Calculated properties

CrPSe4 (C2/m, No. 12)
functional: r²SCAN+rVV10
rms displacement at 298 K (Cr, a): 0.084 Å
rms displacement at 298 K (Cr, b): 0.091 Å
rms displacement at 298 K (Cr, c): 0.114 Å
rms displacement at 298 K (P, a): 0.083 Å
rms displacement at 298 K (P, b): 0.100 Å
rms displacement at 298 K (P, c): 0.112 Å

YbPt2 (Fd-3m)
functional: r2SCAN meta-GGA
nearest neighbours (Pt–Pt): 2.69 Å
nearest neighbours (Yb–Pt): 3.16 Å